Computed values

amorphous InGaZnO4 cooled from the melt at 3 K/ps, O atom (bonded to 1 In, 2 Ga and 1 Zn at 1.84 to 2.34 Å), defect-free, melt-quenched sample 7 / HSE06 on r²SCAN geometries (remark: such values missed their lab check; a learned potential made the glass) / ¹⁷O quadrupolar coupling constant C_Q: 4.39 MHz